Calculations on rock-salt ScAs (Fm-3m) with derived from the RPA on formation and cohesion (on PBEsol's orbitals) yield a formation energy of a compound per As atom by the RPA of -2.94 eV.